First-principles data

VNi4Pd2 [P1] was studied in DFT (r2SCAN), where its nearest-neighbour V–Ni distance equals 2.41 Å, its first-neighbor distance r(Ni–Ni) equals 2.43 Å, its nearest-neighbour V–Pd distance equals 2.50 Å and its nearest-neighbour Ni–Pd distance equals 2.51 Å.
In3Tl2NaI6 [C2/m, monoclinic] was studied in r²SCAN+rVV10, where its number of electrons in occupied 6s states per Tl atom equals 1.9, its VBM-referenced center of mass of the occupied Tl 6s partial DOS equals -4.64 eV, its number of electrons in occupied 6p states per Tl atom equals 1.0, its number of electrons in occupied 5s states per In atom equals 1.9, its VBM-referenced center of mass of the occupied In 5s partial DOS equals -2.82 eV and its number of electrons in occupied 5p states per In atom equals 1.0.